First-principles data

Task: estimate the LAK on r2SCAN geometries result for an In atom (bonded to 5 O; 3.09 Å from the defect) at an O vacancy (charge 0; the missing O was bonded to 1 In, 1 Ga and 1 Zn; nearest metals Zn at 1.6 Å, Ga at 1.8 Å, In at 2.5 Å, Zn at 2.6 Å and In at 3.1 Å) in a-InGaZnO₄ (low density, 5.24 g/cc) (remark: such values missed their lab check, which had only other elements; a learned potential made the glass; the sign means little, as η is near 1).
Answer: ¹¹⁵In nuclear quadrupole coupling constant (C_Q) -157 MHz

Q: What does r2SCAN+rVV10 give for one Li atom on free-standing monolayer 1H-MoSe2 with two Se vacancies, one in each face and as close as they can be (at the transition state for passing through)?
A: The atom-to-midplane distance of the sheet is 0.13 Å, the QTAIM charge of Li is 0.79 e, the local magnetic moment on the Li atom from Hirshfeld partitioning is 0.03 Bohr magnetons, the total magnetic moment is 1 Bohr magnetons, the shortest Li–Mo distance d_min is 2.25 Å and the shortest Li–Se distance d_min is 2.37 Å.

Task: estimate the r2SCAN result for V_O near the a-Al₂O₃/a-InGa₃Zn₂O₈ interface (site in the amorphous InGa₃Zn₂O₈ film, 6.3 Å off interface 1, bonds to 1 gallium, 2 indium and 1 zinc) (remark: one site in one model; one charge is only metastable; the glass itself may hold the carrier; a lower structure may be missing; the same calculation in HSE06 missed its lab check).
Answer: +2/0 trap level above the valence band edge of amorphous InGa₃Zn₂O₈ 2.19 eV

Task: estimate the transition-state theory on r2SCAN+rVV10 result for the etch step (*N)2(*NH)Si(OH) + HF(g) → (*N)(*NH)SiF(OH) + *NH (HF breaking the Si-N back bond (to *N)) on β-Si₃N₄(0001) with surface group densities of 6.0 nm⁻² for OH and 6.0 nm⁻² for NH (A_cell = 1.50 nm²) (remark: this method missed its lab check on barriers; the surface is metastable, as it has a lower form).
Answer: log10 of the rate of passage through the TS in s⁻¹ per free site from the gas-phase reactant at 1 Torr and 25 °C -9.7, log10 of the rate of passage through the TS in s⁻¹ per free site from the gas-phase reactant at 1 Torr and 250 °C -4.6, log10 of the rate of passage through the TS in s⁻¹ per free site from the gas-phase reactant at 1 Torr and 600 °C -1.9, log10(k/s⁻¹) for barrier crossing from the adsorbed state at 25 °C -8.3, log10(k/s⁻¹) for barrier crossing from the adsorbed state at 250 °C 0.4 and log10(k/s⁻¹) for barrier crossing from the adsorbed state at 600 °C 5.0

Task: estimate the ωB97M-V//ωB97X-D3(BJ) result for the gas-phase dissociation PH2(OSiMe3)⁻ → PH(OSiMe3) + H⁻ (remark: not checked against measurements; the ion is at best metastable).
Answer: E_diss at 0 K 1.91 eV

Q: What does LDA give for rock-salt GaN co-doped with 4.17 at.% Ca and 4.17 at.% Si (cation basis) (no applied stress, one SQS realization with cell contents Ga₄₄Ca₂Si₂N₄₈) (remark: the same calculation in r2SCAN+rVV10 missed its lab check)?
A: The energy above the wurtzite phase is 793.1 meV per formula unit.

Q: What does HSE06 ΔSCF on r2SCAN geometries give for an In atom (neighbours O at 2.14, 2.16, 2.22, 2.22 and 2.32 Å; H at 1.87 Å; nearest metal In at 3.17 Å; 1.87 Å from the defect) at interstitial H (charge -1; as H on metal; nearest metals In at 1.9 Å, In at 2.3 Å, In at 2.7 Å, In at 3.2 Å and Ga at 3.4 Å) in amorphous In-Ga oxide (In:Ga = 1:1) (remark: not checked against measurements; a learned potential made the glass; usually not the lowest form at this charge; without the cell's charged background, about 0.2 eV higher per unit of positive charge)?
A: The In 3d chemical shift in binding energy, referenced to the average of all In sites in the defect-free film is -0.06 eV.

Q: What does transition-state theory on r2SCAN+rVV10 give for the reaction [C11H19O2]* + Ru(EtCp)2 → EtCp* + [C11H19O2]Ru(EtCp)* (Ru(EtCp)2 = bis(ethylcyclopentadienyl)ruthenium) at a full inhibitor layer of 2,2,6,6-tetramethyl-3,5-heptanedione (enol) (bound by Hthd → C11H19O2* + ½ H2; 1.9 per nm²) on bare ruthenium(0001) (in-plane cell area 1.57 nm², pressure of the gas 10 Pa) (remark: not checked against measurements; from a constrained structure, not a true saddle; the final products' energy is unknown; with estimated vibrations)?
A: The log10 of the net rate per site in s⁻¹ at 150 °C, ignoring competing reactions is -68.3, the log10 of the net rate per site in s⁻¹ at 250 °C, ignoring competing reactions is -55.6 and the log10 of the net rate per site in s⁻¹ at 350 °C, ignoring competing reactions is -46.9.

Task: estimate the RPBE//rev-vdW-DF2 result for MoOCl₄* → MoCl₄* + O* on the Mo/N-terminated β-Mo₂N(001) surface (remark: this method puts whole depositions too far uphill).
Answer: reaction energy with each species adsorbed separately 0.06 eV

Q: What does HISS + transition-state theory with a kT/h prefactor give for V_O near the a-HfO₂/a-In₂O₃ interface (0.6 Å into the amorphous In2O3 from interface 1, total charge +2, reaction: H in the O vacancy + H on a nearby anion → the vacancy + H2) (remark: one path at one site in one model; the reactants have a lower arrangement; not checked against measurements)?
A: The log₁₀ of the forward reaction rate (s⁻¹) including zero-point energy at 125 °C is 3.2 and the log₁₀ of the forward reaction rate (s⁻¹) including zero-point energy at 400 °C is 7.4.

Q: What does rev-vdW-DF2//r2SCAN+rVV10 give for the (0001) surface of GaN, three quarters of its topmost gallium atoms capped by OH and the remainder by H₂O, following adsorption of 7.6 HF per square nanometer (1.05 nm² slab cell) (remark: a rebuilt layer, which a real surface needn't reach; the polar slab has an unscreened field; the starting surface has a lower form)?
A: The shift of the vacuum level from the unmodified surface, relative to the potential deep in the slab is 0.82 eV.

Q: What does PBEsol ΔSCF on r2SCAN+rVV10 geometries give for a Cl atom (in AlCl2; bonded to Al; one of 2 alike) of reacted AlMeCl2 (split into AlCl2 (on Si) and CH3 (on Si)) on clean Si(100)-p(2×2) with buckled dimers (at a coverage of 0.85/nm²) (remark: its lab check passed, but had no case like this; other products may be lower)?
A: The chlorine 2p3/2 ionisation energy referred to the adsorbate-free surface's vacuum level after calibration against a single measured line is 204.49 eV.

Q: What does r2SCAN+rVV10 give for the band of the rock of CH3 bonded to Si (the highest in wavenumber of 3 such; 3 modes per cell) at the reacting site after the step O-H* + SiMe3Cl → O-SiMe3* + HCl on amorphous SiO₂ with 4.1 OH/nm² (1.5 nm² per periodic cell) (remark: such values missed their lab check in r2SCAN+rVV10; one small patch, and a learned potential made the glass; the product may have lower forms)?
A: The lowest harmonic normal-mode frequency within the band is 838 cm⁻¹ and the harmonic wavenumber of the highest mode in the band is 881 cm⁻¹.

Q: What does B3LYP-D4/C-PCM give for the second intermediate in the aqueous cleavage of the Al-O bond of Al(OH)2(H2O)-OSi(OH)3 (a cluster model of a silicate of Al) by HO2⁻ (keeping its O-O bond) (3 further explicit waters, etchant at 1 mol/L, a path on which the metal first binds the new group; at this point: with the bond whole and a new group other than water on the metal)?
A: The Al–O_LG distance (LG: leaving group) is 2.088 Å.

Task: estimate the rev-vdW-DF2//r2SCAN+rVV10 result for the reaction Hf(NMe2)4 → C8H23HfN4* + H* (by C-H scission; Hf(NMe2)4 = tetrakis(dimethylamido)hafnium) at a full inhibitor layer of bis(dimethylamino)dimethylsilane (bound by SiMe2(NMe2)2 → SiC6H17N2* + ½ H2; 2.0 per nm²), less one molecule per cell, on bare molybdenum(110) (in-plane cell area 1.54 nm²) (remark: not checked against measurements; an unconfirmed saddle; the inhibitors move aside, over an unknown barrier).
Answer: TS energy relative to separated reactants -0.44 eV, E_a from the adsorbed state 0.60 eV and E_TS(inhibited) − E_TS(uninhibited), each at its best site 2.38 eV

Q: What does PBEsol give for a single iridium adatom on tantalum (110) subjected to 1.5% in-plane biaxial compression (remark: not checked against measurements)?
A: The E_d (hopping, easiest direction) is 0.745 eV.

Q: What does HISS give for N on O's site in amorphous In-Zn oxide (In:Zn = 1:5) (at an O site originally bonded to Zn at 1.94 Å, Zn at 1.96 Å, Zn at 1.96 Å, Zn at 2.03 Å) (remark: a learned potential made the glass; not checked against measurements, and a related check on crystals missed; one site in one model)?
A: The reaction energy E_r for occupying the vacant O site from ½N₂ (charge state going from 0 to -1, electron chemical potential at the CBM, negative if downhill) is -0.17 eV and the reaction energy E_r for occupying the vacant O site from ½N₂ (charge state going from +2 to -1, electron chemical potential at the CBM, negative if downhill) is -1.14 eV.

Q: What does B3LYP-D4/C-PCM give for the third activated complex of the reaction in which H₃PO₄ splits the zirconium–oxygen bond of Zr(OH)₃-OZr(OH)₃ (a cluster mimicking ZrO₂) in aqueous solution (3 further explicit waters, etchant at 1 mol/L, a path on which the metal first binds the new group; at this point: 2 H transfers)?
A: The Zr–O_LG distance (LG: leaving group) is 2.051 Å and the imag. freq. (abs. value) is 377 cm⁻¹.

Task: estimate the r2SCAN on r2SCAN+rVV10 geometries result for a C atom (in CH3Ga; bonded to 3 H and Ga) of reacted GaMe3 (split into CH3Ga (on Co) and 2 × CH3 (on Co)) on bare Co(0001) (coverage 1.19 per nm²) (remark: other products may be lower).
Answer: atoms-in-molecules (AIM) charge on C in the ground state -0.47 e

Task: estimate the HSE06//r2SCAN+rVV10 result for a rearranged configuration of F-bearing a-HfO₂ after HF adsorption at 6.7 molecules/nm² (1.20 nm² slab cell) (remark: a rebuilt layer, which a real surface needn't reach; one patch of a glass that a learned potential made).
Answer: shift of the vacuum level from the unmodified surface, relative to the potential deep in the slab -0.56 eV

Q: What does optB88-vdW//PBE0-D3(BJ) give for the gas-phase reaction SiI3N(CH3)2 → SiIN(CH3)2 + I2 (remark: not checked against measurements)?
A: The ΔH_rxn at 298 K is 234.1 kJ mol⁻¹.

Task: estimate the ωB97M-V with measured sublimation enthalpies and rev-vdW-DF2's formation energy of the solid result for the reaction TaCp(CO)4(g) + 3/2 [AlCl3]2(g) + 5 H2(g) → Al3Ta(s) + CpH(g) + 4 CO(g) + 9 HCl(g) (remark: this method missed its lab check).
Answer: reaction enthalpy at 298 K 12.27 eV

Q: What does harmonic transition-state theory on r2SCAN+rVV10//rev-vdW-DF2 give for the reaction step Ta(NH)Br₅(ad) → Ta(HBr)NBr₄(ad) over ε-TaN(10-11) with nitrogen termination (remark: the same calculation in rev-vdW-DF2 missed its lab check on barriers; only an estimate, as no saddle converged)?
A: The log10 of the forward rate constant in s⁻¹ at 200 °C is 2.9, the log10 of the forward rate constant in s⁻¹ at 300 °C is 5.0, the log10 of the forward rate constant in s⁻¹ at 400 °C is 6.4 and the base-10 logarithm of the reverse reaction rate constant in s⁻¹ at 300 °C is 11.7.

Task: estimate the CCSD(T)//ωB97X-D3(BJ) result for dissociative electron attachment to gas-phase TeOCl yielding Cl⁻ and TeO (remark: not checked against measurements).
Answer: thermochemical reaction threshold ΔE(0 K) -1.01 eV

Task: estimate the ωB97X-D3(BJ) result for the gas-phase reaction MoO2Br2 + Si(OH)(NH2)3 → MoO(OSi(NH2)3)(OH)Br2 (second reactant: a molecular model of a silanol on nitride; surface modeled: silicon nitride) (remark: another of the model's groups binds in the highest saddle, which may lie too low).
Answer: molar activation entropy from infinitely separated reactants along the singlet reaction path at 1 bar and 298 K -213.2 J/(mol K) and zero-point energy correction to the activation enthalpy from separated reactants (singlet pathway) 0.5 kJ mol⁻¹

Task: estimate the DD-RSH-CAM result for a B-for-O substitution (B_O) in periclase (MgO).
Answer: d_min(B–Mg), q = 0 2.23 Å, distance of the B atom from the lattice site, charge 0 0.00 Å, d_min(B–Mg), q = -1 2.18 Å, distance of the B atom from the lattice site, charge -1 0.00 Å, d_min(B–Mg), q = -2 2.13 Å and distance of the B atom from the lattice site, charge -2 0.00 Å

Task: estimate the ωB97M-V//ωB97X-D3(BJ) result for H⁻ formation from gas-phase ScH₂⁻ by neutral loss of ScH (remark: not checked against measurements; spin-contaminated; a ground state's spin is unsure).
Answer: E_diss at 0 K 2.62 eV

Q: What does r2SCAN give for P at the fcc Ir Σ5 (210)[001] symmetric tilt GB (preferred interstitial site, areal solute density 1/0.83 nm⁻²) (remark: this method missed its lab check)?
A: The solute binding energy relative to a substitutional site in bulk Ir, negative if bound is -2.01 eV.

Task: estimate the r2SCAN result for antisite Si on the Ni sublattice (Si_Ni) in NiSi [Pnma, orthorhombic].
Answer: relaxation volume in a 96-site supercell 6.0 Å^3 and Bader net charge of the silicon atom in the antisite defect 0.16 e

Task: estimate the r2SCAN result for an In atom (bonded to 4 O and 1 H; to 6 O without the defect; 2.14 Å from the defect) at an O vacancy holding two H (charge 0; as two H on metals; the missing O was bonded to 4 In; nearest metals In at 2.1 Å, In at 2.2 Å, In at 2.6 Å, In at 2.6 Å and In at 3.5 Å) in a-In-Ga-O (cation ratio In:Ga = 2:1) (remark: such values missed their lab check, which had only other elements; a learned potential made the glass).
Answer: ¹¹⁵In nuclear quadrupole coupling constant (C_Q) 205 MHz and quadrupolar asymmetry 0.82

Task: estimate the r2SCAN-D4/SMD//B3LYP-D4 result for the conversion of Si(CH₃)₃(OSiH₃) and H₂O₂ to Si(CH₃)₃(OOH) and SiH₃(OH) in an aqueous medium (1 M undissociated species in pure water, implicit solvent only) (remark: checked against only a few measurements).
Answer: Gibbs free energy of reaction at 25 °C 17.8 kJ mol⁻¹

Q: What does PBEsol ΔSCF on r2SCAN+rVV10 geometries give for a C atom (in C8H27MoN4; bonded to 3 H and N; one of 8 alike) of reacted Mo(NMe2)4 (turned into C8H27MoN4 (with H3 from the slab, on O)) on TiN(111), with a full layer of O in the places of the next N, and H on one O in three (coverage 1.08 per nm²) (remark: not checked against measurements; an idealized termination; other products may be lower; the hole is probably overscreened in this small cell)?
A: The core-level C 1s binding-energy shift (relative to C bonded to 3 H and N in gaseous Mo(NMe2)4, after adding the adsorbate-free surface's work function) is -0.69 eV.